First-principles data

formula & case & method & remark & thin-film resistivity at 295 K and 5 nm thickness [μΩ-cm] & thin-film resistivity at 295 K and 10 nm thickness [μΩ-cm] & thin-film resistivity at 295 K and 20 nm thickness [μΩ-cm] \\
\hline
B2 CuBe & (111) top surface, current along [10-1], single crystal with fully diffuse surfaces & r2SCAN + a Boltzmann size-effect model & not checked against measurements; its bulk resistivity comes from a calculation that missed its lab check & 10.9 & 7.44 & 5.57 \\
CrB-type scandium monosilicide & (101) top surface, current along [10-1], single crystal with fully diffuse surfaces & r2SCAN + a Boltzmann size-effect model & not checked against measurements; its bulk resistivity comes from a calculation that missed its lab check & 59.1 & 45.2 & 37.5 \\